Calculations on a surface O atom (bonded to 3 Hf; 3.9 Å below the adsorbate-free surface's top heavy atom) beside intact adsorbed Zr(NMe2)4 on a-HfO₂ (6.7 OH/nm²) (coverage 0.84 per nm²) with r2SCAN+rVV10 (remark: one small patch, and a learned potential made the glass; at best metastable, as a reacted form is lower; a bond of the surface opens) yield a shortest O–Hf bond length of 1.99 angstrom and a maximum bond distance r_max(O–Hf) of 2.17 angstrom.